- amorphous Al2O3 film surface with an areal OH density of 7.2/nm², reaction O-[C4H12NSi]* + Mo(NMe2)4 → O-Mo(NMe2)3* + [C4H12NSi]NMe2 (Mo(NMe2)4 = tetrakis(dimethylamido)molybdenum) at a full inhibitor layer of bis(dimethylamino)dimethylsilane (bound by SiMe2(NMe2)2 + H* → SiC4H12N* + C2H7N; 1.8 per nm²), less one molecule per cell,, 1.11 nm² cell: r2SCAN+rVV10 (remark: not checked against measurements; one patch of a glass that a learned potential made; the slab has a lower form) ΔEr for forming the adsorbed products from the non-interacting reactants 0.71 eV, reaction energy to the fully separated products, referenced to the separated reactants 0.62 eV
- sinoite (disilicon dinitride oxide), F–vacancy complex (F_O–V_Si), charge -1, spin 1, about C1 symmetry, nucleus: O with 2 Si at 1.62 to 1.63 Å, 5.27 Å from the atom with the most spin: HSE06 atomic p spin population ρp (PAW sphere) 0.009 electrons
- TiO2 in the rutile structure, (100) film strained 50% of the way to the lattice of MoO2, space group C2, the ideal rutile cell's axes: GGA-PBEsol (remark: not checked against measurements; its symmetry isn't settled) lattice parameter a 4.580 angstrom, unit-cell dimension b 4.719 angstrom, unit-cell dimension c 2.856 angstrom, V/Z 30.87 Å^3
- zinc-blende GeSi (F-43m), Zn replacing Si (Zn_Si), ordered model, charge -2, no free-carrier scattering, 1e20 defects/cm³: r2SCAN + T-matrix and Boltzmann transport (remark: this method missed its lab check on dopants that give free carriers; the real, disordered material conducts heat much less well) lattice thermal conductivity κL at 300 K in the mass-only approximation for defect scattering 97.0 W/m·K, lattice thermal conductivity at 300 K with defect scattering from force-constant changes only 75.9 W/m·K